{"formula": "Sr2Cu3O5", "sg": "Cmmm", "xc": "r²SCAN shifted to the HSE06 gap", "refractive index n_a at 589 nm": 3.15, "RI at 589 nm (along b)": 2.65, "refractive index n in the crystallographic c direction at λ = 589 nm": 1.90}
{"formula": "C12H10Cl2HgN4O2", "sg": "P2/c", "xc": "r²SCAN+rVV10 shifted to the HSE06 gap", "589 nm refractive index for polarization 16° off the c-axis": 1.72, "RI at 589 nm (along b)": 1.81, "RI at 589 nm (vibration direction 28° from a)": 2.12}
{"formula": "K2GeCl4F2", "sg": "C2/m", "xc": "r²SCAN shifted to the HSE06 gap", "n (λ = 589 nm, E nearly ⊥ bc)": 1.58, "589 nm refractive index for polarization 8° off the c-axis": 1.67, "RI at 589 nm (along b)": 1.67}
{"formula": "PdTeO3", "sg": "C2/m", "xc": "r²SCAN+rVV10 shifted to the HSE06 gap", "589 nm refractive index for polarization 5° off the c-axis": 2.54, "n (λ = 589 nm, E nearly ⊥ bc)": 2.74, "RI at 589 nm (along b)": 2.84}
{"formula": "stannite Cu2FeSnS4", "xc": "r²SCAN shifted to the HSE06 gap", "n_o(589 nm)": 3.40, "refractive index n in the crystallographic c direction at λ = 589 nm": 3.77}
{"formula": "Mg14CoVO16", "sg": "Pmmm", "xc": "r²SCAN+U shifted to the HSE06 gap", "refractive index n_a at 589 nm": 1.77, "RI at 589 nm (along b)": 1.75, "refractive index n in the crystallographic c direction at λ = 589 nm": 1.93}
{"formula": "RbAgThCl6", "sg": "P-31c", "xc": "r²SCAN+rVV10 shifted to the HSE06 gap", "n_o(589 nm)": 1.70, "refractive index n in the crystallographic c direction at λ = 589 nm": 1.68}
{"formula": "TlGeI3", "sg": "Pnma", "xc": "r²SCAN+rVV10 shifted to the HSE06 gap", "refractive index n_a at 589 nm": 2.98, "RI at 589 nm (along b)": 3.07, "refractive index n in the crystallographic c direction at λ = 589 nm": 3.01}
{"formula": "K2Sn3Br8", "sg": "C2/m", "xc": "r²SCAN+rVV10 shifted to the HSE06 gap", "refractive index n_a at 589 nm": 2.12, "RI at 589 nm (along b)": 2.13, "RI (λ = 589 nm, ⊥ ab plane)": 2.14}
{"formula": "RaMnF4", "sg": "Cmc2_1", "xc": "r²SCAN+U shifted to the HSE06 gap", "refractive index n_a at 589 nm": 1.56, "RI at 589 nm (along b)": 1.54, "refractive index n in the crystallographic c direction at λ = 589 nm": 1.56}
{"formula": "Na4TbY3Te8", "sg": "R-3m", "xc": "r²SCAN+rVV10 shifted to the HSE06 gap", "n_o(589 nm)": 3.03, "refractive index n in the crystallographic c direction at λ = 589 nm": 2.74}
{"formula": "CaMg2WO6", "sg": "R3", "xc": "r²SCAN shifted to the HSE06 gap", "n_o(589 nm)": 2.03, "refractive index n in the crystallographic c direction at λ = 589 nm": 2.00}